Computed values

- L12 YPd₃ (space group Pm3̄m, No. 221), (111) face: r2SCAN workfunction 4.00 eV
- CuAsTe (space group Pnma), (100) surface: r2SCAN workfunction 4.44 eV